Computed values

Within PBEsol+DMFT, the TaCrB4(11-20) surface (P6/mmm) (7.6 Å thin film) is found to have a maximum long-time d-shell magnetic moment in the paramagnetic phase of 0.689 μ_B, a maximum equal-time d-shell moment of 2.012 μ_B and a quasiparticle mass renormalisation of 1.385.